DFT results

Calculations on monoclinic Ca2FeN2(001) surface (space group No. 12) (film 11.2 angstroms in thickness) with HSE06 (remark: not the ground state; doubtful: it includes the strain energy of another functional's geometry) yield a surface formation energy of 1.30 J m-2.

Calculations on orthorhombic ordered Ga0.5Al0.5N(010) surface (space group No. 33) (film 12.6 angstroms in thickness) with PBEsol yield a surface formation energy of 2.15 J m-2.